First-principles data

[DFT (r2SCAN)] GaAs (F-43m) at a substitutional Tl doping level of 3.4×10²⁰ cm⁻³ (Ga-site dopant fraction x = 1.56%), periodically doped with neutral impurities, r2SCAN cell parameters from before doping: mean normal strain (εxx + εyy + εzz)/3 on freeing the cell = 0.157 %, relative change in lattice parameter per unit dopant concentration = 4.56 Å³
[DFT (r2SCAN)] ZnTe (F-43m) at 6.25% Ga occupancy of the Zn site (1.1×10²¹ Ga atoms per cm³), periodic impurities in the neutral charge state, lattice vectors from r2SCAN+rVV10 before doping (remark: not checked against measurements): mean normal strain (εxx + εyy + εzz)/3 on freeing the cell = 0.416 %, relative change in lattice parameter per unit dopant concentration = 3.74 Å³, calculated bandgap shift caused solely by the dopants' lattice strain = -0.064 eV
[DFT (r2SCAN)] α-Ga2O3:Ce (R-3c) with 1.56% of Ga replaced by Ce (6.5 × 10^20 cm^-3), periodically doped with neutral impurities, r2SCAN cell parameters from before doping (remark: not checked against measurements): mean normal strain (εxx + εyy + εzz)/3 on freeing the cell = 0.313 %, (c − c₀)/c₀ expected on cell optimisation = 0.078 %, strain ⊥ c expected on cell optimisation = 0.430 %, relative change in lattice parameter per unit dopant concentration = 4.83 Å³, calculated bandgap shift caused solely by the dopants' lattice strain = -0.110 eV
[DFT (r2SCAN)] heavily lead-doped β-Ga2O3 (C2/m) with dopants occupying 4.17% of the gallium sites (1.6×10²¹ atoms/cm³), neutral charge state, periodic dopant images, 6 O nearest neighbours, cell held at the pristine r2SCAN lattice, point symmetry m (Cs) (remark: not checked against measurements; another form is close in energy, and other methods may prefer it): mean normal strain (εxx + εyy + εzz)/3 on freeing the cell = 0.801 %, strain along the a axis on full cell relaxation = 0.808 %, relaxed-cell strain along b = 1.056 %, free-cell lattice strain normal to the (a, b) plane = 0.538 %, relative change in lattice parameter per unit dopant concentration = 5.05 Å³, calculated bandgap shift caused solely by the dopants' lattice strain = -0.190 eV